{"formula": "natisite-type Li2TiSiO5", "xc": "r2SCAN meta-GGA", "NN Si–O separation [Å]": 1.63, "NN Ti–O separation [Å]": 1.71, "NN Li–O separation [Å]": 2.05}
{"formula": "K2AlF5·H2O", "sg": "Cmcm", "xc": "r2SCAN meta-GGA", "NN O–H separation [Å]": 0.97, "NN H–F separation [Å]": 1.75, "NN Al–F separation [Å]": 1.78, "NN K–F separation [Å]": 2.68}
{"formula": "chalcopyrite-type LiPN2", "xc": "r2SCAN meta-GGA", "NN P–N separation [Å]": 1.64, "NN Li–N separation [Å]": 2.09}
{"formula": "wurtzite Ge0.5Si0.5", "xc": "r2SCAN meta-GGA", "NN Ge–Si separation [Å]": 2.40}
{"formula": "CoSnO3", "sg": "R3c", "xc": "r2SCAN+U", "NN Co–O separation [Å]": 2.04, "NN Sn–O separation [Å]": 2.04}
{"formula": "YAgF4", "sg": "P4/mmm", "xc": "r2SCAN meta-GGA", "NN Y–F separation [Å]": 2.29, "NN Ag–F separation [Å]": 2.54}
{"formula": "Ba2YScO5", "sg": "Cmc21", "xc": "r2SCAN meta-GGA", "NN Sc–O separation [Å]": 1.96, "NN Y–O separation [Å]": 2.27, "NN Ba–O separation [Å]": 2.57}
{"formula": "BaCo2V2O8", "sg": "I41/acd", "xc": "r2SCAN+U", "NN V–O separation [Å]": 1.70, "NN Co–O separation [Å]": 2.06, "NN Ba–O separation [Å]": 2.76}
{"formula": "Tl2O", "sg": "R-3m", "xc": "r2SCAN+rVV10", "NN Tl–O separation [Å]": 2.52}
{"formula": "rhombohedral LaOF", "xc": "r2SCAN meta-GGA", "NN La–O separation [Å]": 2.41, "NN La–F separation [Å]": 2.58}
{"formula": "Na4ReN3", "sg": "Cc", "xc": "r2SCAN meta-GGA", "NN Re–N separation [Å]": 1.79, "NN Na–N separation [Å]": 2.32}
{"formula": "BaAg2SnSe2S2", "sg": "C2", "xc": "r2SCAN+rVV10", "NN Sn–S separation [Å]": 2.41, "NN Ag–S separation [Å]": 2.47, "NN Sn–Se separation [Å]": 2.53, "NN Ba–S separation [Å]": 3.31}
{"formula": "TiAsTe", "sg": "Immm", "xc": "r2SCAN meta-GGA", "shortest As–As distance [Å]": 2.60, "NN Ti–As separation [Å]": 2.70, "NN Ti–Te separation [Å]": 2.85}
{"formula": "RbGdTe4", "sg": "P4/nbm", "xc": "r2SCAN+rVV10", "shortest Te–Te distance [Å]": 2.80, "NN Gd–Te separation [Å]": 3.22, "NN Rb–Te separation [Å]": 3.74}
{"formula": "In5As3S3", "sg": "Pmm2", "xc": "r2SCAN+rVV10", "NN In–S separation [Å]": 2.40, "NN In–As separation [Å]": 2.60}
{"formula": "Ba2IrO3", "sg": "Immm", "xc": "r2SCAN meta-GGA", "NN Ir–O separation [Å]": 1.94, "NN Ba–O separation [Å]": 2.65}